Calculated properties

compound & space group & method & calculated E$_{g}$ (direct) [eV] \\
\hline
tetragonal Mg$_{5}$SrP$_{4}$ & I$\bar{4}$m2, #119 & LAK & 2.20 \\
cubic CuNaTe & F$\bar{4}$3m, #216 & DFT-PBE & 0.33 \\